Q: What does mBJ give for beta-silicon nitride ((0001) in-plane biaxial strain of +0.8%)?
A: The computed E<sub>gap</sub> is 5.90 eV.
As measured, unstrained Si3N4 (amorphous) has a band gap of 5.0 eV (298 K).

Task: estimate the GGA-PBE result for ZnNiLa<sub>2</sub>Sb<sub>4</sub> [P-4m2, No. 115].
Answer: computed E<sub>gap</sub> 0.00 eV